1. Fe2V3Sb(PO4)6 (space group P1): r2SCAN+U nearest-neighbour bond length d(P–O) 1.49 Å, nearest-neighbour bond length d(V–O) 1.92 Å, nearest-neighbour bond length d(Sb–O) 1.93 Å, nearest-neighbour bond length d(Fe–O) 2.08 Å
2. Y8NSe3S4 (space group R-3m): r2SCAN nearest-neighbour bond length d(Y–N) 2.52 Å, nearest-neighbour bond length d(Y–S) 2.70 Å, nearest-neighbour bond length d(Y–Se) 2.85 Å
3. Tl2InCrBr6 (space group P21/c): r2SCAN+U+rVV10 nearest-neighbour bond length d(Cr–Br) 2.54 Å, nearest-neighbour bond length d(In–Br) 3.04 Å, nearest-neighbour bond length d(Tl–Br) 3.29 Å
4. Co2NiGe (space group I4/mmm): r2SCAN Co–Co nearest-neighbor distance 2.49 Å, nearest-neighbour bond length d(Ni–Ge) 2.49 Å
5. Cu6ZnGa2 (space group C2/m): r2SCAN nearest-neighbour bond length d(Cu–Ga) 2.52 Å, nearest-neighbour bond length d(Cu–Zn) 2.56 Å
6. Rb3KS2 (space group P-4m2): r2SCAN+rVV10 nearest-neighbour bond length d(K–S) 3.28 Å, nearest-neighbour bond length d(Rb–S) 3.28 Å
7. ScPd6Bi (space group P4/mmm): r2SCAN Pd–Pd nearest-neighbor distance 2.80 Å, nearest-neighbour bond length d(Sc–Pd) 2.80 Å, nearest-neighbour bond length d(Pd–Bi) 2.85 Å
8. K3USn2Te6 (space group C2/m): r2SCAN+rVV10 nearest-neighbour bond length d(U–Te) 3.01 Å, nearest-neighbour bond length d(Sn–Te) 3.16 Å, nearest-neighbour bond length d(K–Te) 3.47 Å
9. Y6As3PS2 (space group C2/m): r2SCAN nearest-neighbour bond length d(Y–P) 2.81 Å, nearest-neighbour bond length d(Y–As) 2.84 Å, nearest-neighbour bond length d(Y–S) 2.85 Å
10. Ba2AgN (space group Cmcm): r2SCAN+rVV10 nearest-neighbour bond length d(Ba–N) 2.68 Å, Ag–Ag nearest-neighbor distance 3.16 Å
11. PaNiAs (space group P-6m2): r2SCAN nearest-neighbour bond length d(Ni–As) 2.30 Å, nearest-neighbour bond length d(Pa–As) 3.02 Å
12. rock salt EuSe: r2SCAN+rVV10 nearest-neighbour bond length d(Eu–Se) 3.04 Å
13. C12H4F4I2N2 (space group P-1): r2SCAN+rVV10 nearest-neighbour bond length d(C–H) 1.08 Å, nearest-neighbour bond length d(C–N) 1.16 Å, nearest-neighbour bond length d(C–F) 1.33 Å, C–C nearest-neighbor distance 1.39 Å, nearest-neighbour bond length d(C–I) 2.08 Å
14. Y6SiTe3Se2 (space group C2/m): r2SCAN+rVV10 nearest-neighbour bond length d(Y–Si) 2.78 Å, nearest-neighbour bond length d(Y–Se) 2.89 Å, nearest-neighbour bond length d(Y–Te) 3.09 Å
15. BaMgNiGa2 (space group P4/mmm): r2SCAN nearest-neighbour bond length d(Ni–Ga) 2.36 Å, nearest-neighbour bond length d(Mg–Ni) 2.46 Å, nearest-neighbour bond length d(Ba–Mg) 3.33 Å
16. MnPdRhS4 (space group Imma): r2SCAN nearest-neighbour bond length d(Pd–S) 2.33 Å, nearest-neighbour bond length d(Mn–S) 2.37 Å, nearest-neighbour bond length d(Rh–S) 2.37 Å
17. NbCo6Al5 (space group Cmmm): r2SCAN nearest-neighbour bond length d(Co–Al) 2.48 Å, nearest-neighbour bond length d(Nb–Co) 2.51 Å
18. Cs2TlTiOF5 (space group I4mm): r2SCAN nearest-neighbour bond length d(Ti–O) 1.71 Å, nearest-neighbour bond length d(Ti–F) 1.94 Å, nearest-neighbour bond length d(Tl–F) 2.68 Å, nearest-neighbour bond length d(Cs–F) 3.22 Å
19. Li4MnFeO6 (space group C2): r2SCAN+U nearest-neighbour bond length d(Fe–O) 1.85 Å, nearest-neighbour bond length d(Mn–O) 1.89 Å, nearest-neighbour bond length d(Li–O) 1.99 Å
20. C10H5ClO3 (space group P-1): r2SCAN+rVV10 nearest-neighbour bond length d(C–H) 1.08 Å, nearest-neighbour bond length d(C–O) 1.22 Å, C–C nearest-neighbor distance 1.36 Å, nearest-neighbour bond length d(C–Cl) 1.74 Å
21. KPt2F11 (space group Ibam): r2SCAN nearest-neighbour bond length d(Pt–F) 1.87 Å, nearest-neighbour bond length d(K–F) 2.75 Å
22. CsPb2InCl8 (space group P-1): r2SCAN+rVV10 nearest-neighbour bond length d(In–Cl) 2.48 Å, nearest-neighbour bond length d(Pb–Cl) 2.74 Å, nearest-neighbour bond length d(Cs–Cl) 3.49 Å
23. LaYAgAl (space group F-43m): r2SCAN nearest-neighbour bond length d(La–Ag) 3.24 Å, nearest-neighbour bond length d(La–Al) 3.24 Å, nearest-neighbour bond length d(Y–Ag) 3.24 Å
24. Sr2Pd4CuSi3 (space group P-4m2): r2SCAN nearest-neighbour bond length d(Pd–Si) 2.46 Å, nearest-neighbour bond length d(Pd–Cu) 2.52 Å, nearest-neighbour bond length d(Sr–Cu) 3.24 Å